Simulation summary

Q: What does r2SCAN + harmonic transition-state theory give for missing O atom near the interface of a SiO2 film on Si(110) (0.7 Å into the amorphous SiO2 from interface 1, total charge 0, reaction: Si-Si + H2 → Si-H + H-Si) (remark: one path at one site in one model; may include a change elsewhere in the stack; only H's modes are counted; no tunnelling; not checked against measurements)?
A: The kinetic isotope effect on the forward rate, hydrogen over deuterium (at 125 °C) is 2.3, the kinetic isotope effect on the forward rate, hydrogen over deuterium (at 400 °C) is 2.1, the kinetic isotope effect on the reverse rate, hydrogen over deuterium (at 125 °C) is 2.4 and the kinetic isotope effect on the reverse rate, hydrogen over deuterium (at 400 °C) is 1.9.